When the point defect Al_{Sb}⁰ in GaAl₂As₂Sb (#44) (30-atom host supercell, chemical potentials taken from the elemental phases) is calculated with MS-B86bl (remark: doubtful: it includes the strain energy of another functional's geometry), the defect formation energy is 2.25 eV.
We ran AM05 on a neutral Ni-on-Ti antisite in TiNi2Al (P63/mmc) (32-atom cell, from the pure elements) (remark: doubtful: it includes the strain energy of another functional's geometry) and found that its defect formation energy is 1.83 eV.
When a neutral Cu vacancy (site 3 of 3) in Mg2Cu5Ga4 (Fmmm) (33-atom cell, from the pure elements) is calculated with SOGGA (remark: doubtful: it includes the strain energy of another functional's geometry), the defect formation energy is 0.79 eV.
When the point defect V_{O}⁰ (site 2 of 5) in CdSn₇O₈ (#25) (32-atom host supercell, chemical potentials taken from the elemental phases) is calculated with DFT (r2SCAN) (remark: doubtful: it includes the strain energy of another functional's geometry), the defect formation energy is 3.00 eV.
When a neutral S interstitial in Cu2CdSnS3Se (Cm) (32-atom cell, from the pure elements) is calculated with DFT (r2SCAN), the defect formation energy is 1.77 eV.
We ran PET-OMat-S (machine-learned potential) on the point defect Nᵢ⁰ in ordered Ba₀.₅Ca₀.₅ (#166) (32-atom host supercell, Ca-rich regime) and found that its defect formation energy is -1.73 eV.
When the point defect V_{Cd}⁰ (site 7 of 7) in Cd₇Se₅Te₂ (#160) (42-atom host supercell, chemical potentials taken from the elemental phases) is calculated with DFT (r2SCAN), the defect formation energy is 3.45 eV.
We ran hybrid DFT (HSE06) on the point defect Ca_{Sn}⁰ in Ca₃Al₄Sn₂ (#157) (54-atom host supercell, chemical potentials taken from the elemental phases) (remark: doubtful: it includes the strain energy of another functional's geometry) and found that its defect formation energy is 2.61 eV.
We ran hybrid DFT (HSE06) on a neutral As vacancy (site 5 of 5) in Ga3Al3PAs5 (Pm) (24-atom cell, from the pure elements) (remark: doubtful: it includes the strain energy of another functional's geometry) and found that its defect formation energy is 3.78 eV.
When the point defect V_{C}⁰ in Ti₂CF₂ (#164) (35-atom host supercell, chemical potentials taken from the elemental phases) is calculated with DFT (LDA) (remark: doubtful: it includes the strain energy of another functional's geometry), the defect formation energy is 3.27 eV.
When a neutral Ca vacancy in Ca2MgAu (P4/mmm) (32-atom cell, from the pure elements) is calculated with PET-OMAD-S (machine-learned potential), the defect formation energy is 1.46 eV.
We ran DFT (r2SCAN) on a neutral O interstitial in WMo (R3) (32-atom cell, W-rich) and found that its defect formation energy is 0.05 eV.
We ran DFT (LDA) on a neutral Cu interstitial in LaAuO3 (P21/m) (30-atom cell, from the pure elements) (remark: doubtful: it includes the strain energy of another functional's geometry) and found that its defect formation energy is 1.76 eV.
When the point defect V_{Pb}⁰ (site 2 of 4) in ordered PbS₀.₇₅Se₀.₂₅ (#65) (32-atom host supercell, chemical potentials taken from the elemental phases) is calculated with SevenNet-l3i5 (machine-learned potential), the defect formation energy is 1.63 eV.
When the point defect V_{Y}⁰ in MgY₃N (#221) (40-atom host supercell, chemical potentials taken from the elemental phases) is calculated with AM05 (remark: doubtful: it includes the strain energy of another functional's geometry), the defect formation energy is 2.67 eV.
When the point defect V_{Sc}⁰ (14-fold site) in Sc₉Ga₃O₂ (#164) (28-atom host supercell, chemical potentials taken from the elemental phases) is calculated with DFT (r2SCAN), the defect formation energy is 1.02 eV.
When a neutral B interstitial in ZrCrB (P4/nmm) (24-atom cell, from the pure elements) is calculated with LAK (remark: doubtful: it includes the strain energy of another functional's geometry), the defect formation energy is 1.34 eV.
We ran DFT (PBEsol) on the point defect V_{Ca}⁰ (site 3 of 6) in SrCa₃Zn (#8) (30-atom host supercell, chemical potentials taken from the elemental phases) and found that its defect formation energy is 0.98 eV.
We ran DFT (r2SCAN) on the point defect Zn_{Zr}⁰ (site 2 of 3) in YZr₅Zn₆ (#71) (24-atom host supercell, chemical potentials taken from the elemental phases) and found that its defect formation energy is 0.96 eV.
When the point defect V_{Cd}⁰ (next to 3 Se and 1 Te) in MgCd₄Se₂Te₃ (#8) (30-atom host supercell, chemical potentials taken from the elemental phases) is calculated with hybrid DFT (HSE06) (remark: doubtful: it includes the strain energy of another functional's geometry), the defect formation energy is 4.16 eV.
We ran MS0 on the point defect Teᵢ⁰ in Sc₃Te₄ (#55) (28-atom host supercell, Sc-rich regime) (remark: doubtful: it includes the strain energy of another functional's geometry) and found that its defect formation energy is 4.09 eV.
When the point defect V_{Ga}⁰ (site 3 of 4) in Ga₄Al₂BP₇ (#160) (56-atom host supercell, chemical potentials taken from the elemental phases) is calculated with PET-OMat-S (machine-learned potential), the defect formation energy is 3.89 eV.
When a neutral Ga-on-Al antisite (site 5 of 5) in GaAl7N8 (Amm2) (64-atom cell, from the pure elements) is calculated with vdW-DF (remark: doubtful: it includes the strain energy of another functional's geometry), the defect formation energy is 2.99 eV.
When the point defect V_{Pd}⁰ (14-fold site) in MgTi₂Pd₄Zn (#166) (32-atom host supercell, chemical potentials taken from the elemental phases) is calculated with DFT (PBEsol), the defect formation energy is 1.81 eV.
When the point defect Cu_{Ir}⁰ (site 2 of 3) in La₄Ir₃Cu (#25) (32-atom host supercell, chemical potentials taken from the elemental phases) is calculated with hybrid DFT (HSE06) (remark: doubtful: it includes the strain energy of another functional's geometry), the defect formation energy is 0.74 eV.
We ran AM05 on the point defect As_{Ga}⁰ (site 4 of 4) in InGa₄NAs₄ (#8) (30-atom host supercell, chemical potentials taken from the elemental phases) (remark: doubtful: it includes the strain energy of another functional's geometry) and found that its defect formation energy is 2.13 eV.
We ran r²SCAN-L on a neutral Zn-on-B antisite in LaIr2Zn2B (P4/mmm) (24-atom cell, from the pure elements) (remark: doubtful: it includes the strain energy of another functional's geometry) and found that its defect formation energy is 2.21 eV.
We ran DFT (r2SCAN) on the point defect V_{Pd}⁰ (site 2 of 5) in Sc₃Pd₁₂Sb (#123) (32-atom host supercell, chemical potentials taken from the elemental phases) and found that its defect formation energy is 0.87 eV.
When the point defect Hf_{Zr}⁰ in Hf₄ZrC₄N (#160) (40-atom host supercell, chemical potentials taken from the elemental phases) is calculated with r²SCAN+SOC (remark: doubtful: it includes the strain energy of another functional's geometry), the defect formation energy is -0.07 eV.
When the point defect C_{Cu}⁰ in Cu₂PtC₆N₈H₆ (#164) (69-atom host supercell, chemical potentials taken from the elemental phases) is calculated with rVV10 (remark: doubtful: the cell isn't fully relaxed), the defect formation energy is 8.00 eV.
We ran DFT (r2SCAN) on the point defect V_{S}⁰ (site 1 of 2) in Y₄SiSeS₂ (#10) (32-atom host supercell, chemical potentials taken from the elemental phases) and found that its defect formation energy is 5.00 eV.
We ran DFT (r2SCAN) on the point defect V_{Mn}⁰ (site 2 of 2) in Mn₂FeTaO₆ (#146) (40-atom host supercell, chemical potentials taken from the elemental phases) and found that its defect formation energy is 2.83 eV.